First-principles data

We ran PBEsol on Sc2NbSb (Ama2) and found that its density of states within about 0.2 eV of the Fermi energy is 1.089 states/eV per atom.
We ran HSE06 on WInO4 (Cmmm) (+2% uniaxial strain along [010]) (remark: doubtful: the k-mesh, or the interpolation on it, may be too coarse) and found that its density of states within about 0.2 eV of the Fermi energy is 0.055 states/eV per atom.